First-principles data

compound	symmetry	method	remark	result
hexagonal Ta<sub>5</sub>N<sub>6</sub>(0001) grown on rhombohedral InF<sub>3</sub>(0001)	-	r²SCAN+rVV10	this method failed a lab check: work of separation	separation work 3.11 J m-2
fcc Au(111) grown on monoclinic BiO<sub>2</sub>(100)	-	r²SCAN+rVV10	this method failed a lab check: work of separation	separation work 0.467 J m-2
Fm-3m SrSe(100) on P21/c As2Se3(010)	-	r²SCAN+rVV10 with HSE06 band edges	-	hole barrier from the film into the substrate 0.399 eV; electron barrier from the substrate into the film 1.37 eV
Hf<sub>6</sub>ZrSnO<sub>16</sub>	P-42m, no. 111	r2SCAN meta-GGA	-	bulk modulus K 190 GPa